Calculated properties

formula; symmetry; system; functional; remark; result
La2ZnTi2O8; P-4m2; 300 K; r²SCAN; -; "cubic anharmonicity of the forces at classical thermal amplitudes as a percentage of the harmonic term 15; four-phonon percentage of the total scattering rate of heat-carrying phonons 7; off-diagonal contribution to lattice thermal conductivity in percent 8"
PtSeS; P3m1; 2p core orbital of sulfur, reference: 2H-TaS2, in space group 194; r²SCAN; -; "core-level binding energy referenced to the VBM 161.83 eV; binding energy shift ΔE_B 1.02 eV; ΔBE (initial-state contribution) 1.27 eV; BE shift due to core-hole screening -0.25 eV"
SrCd2As2; P-3m1; 300 K; r²SCAN+rVV10; -; "cubic anharmonicity of the forces at classical thermal amplitudes as a percentage of the harmonic term 22; four-phonon percentage of the total scattering rate of heat-carrying phonons 8; off-diagonal contribution to lattice thermal conductivity in percent 3"
SrSiF; R-3m; -; r²SCAN; -; "average on-site IFC (Sr) 107 N/m; average on-site IFC (Si) 132 N/m; average on-site IFC (F) 70 N/m"
NaCl-type SnSe; -; -; r²SCAN + spin-orbit coupling; The undoped crystal's own electrons and holes change the coefficient by 10 μV/K or more up to 10¹⁸ per cm³ at 300 K, up to 10¹⁹ at 600 K and up to 10²⁰ at 900 K, and the second set's often at heavier doping and lower temperature too. Those values, of which some even have their sign reversed, hang on the gap, and on giving electrons and holes the same relaxation time. r2SCAN usually makes a gap too narrow. HSE06 gives these bands a gap of 0.20 eV; "intrinsic charge-carrier density (n_i, 300 K) 7.5e+17 cm^-3; intrinsic charge-carrier density (n_i, 600 K) 1.2e+19 cm^-3; intrinsic charge-carrier density (n_i, 900 K) 3.9e+19 cm^-3"
SrWON2; Pca2_1; -; r²SCAN; -; "maximum longitudinal piezoelectric stress coefficient 4.11 C/m2; max. longitudinal piezo coefficient d 49.6 pC/N; max. shear d coefficient 44.5 pC/N; absolute value of the hydrostatic piezoelectric modulus d_h 30.3 pC/N; max. longitudinal piezo voltage constant g 124 mV m/N; largest electromechanical coupling k_t² 39.4 %"
RbBF4; Pnma; free holes; r²SCAN + spin-orbit coupling; The holes are so heavy that they may hop rather than move in bands, which the calculation assumes; "(PF/τ)_max (300 K) 3.4 ×10¹⁰ W/(m K² s); (PF/τ)_max (600 K) 3.6 ×10¹⁰ W/(m K² s); (PF/τ)_max (900 K) 3.2 ×10¹⁰ W/(m K² s)"
K3(B12H12)Br; R-3m; -; r²SCAN; -; highest LO frequency of the IR-active modes 2622 cm⁻¹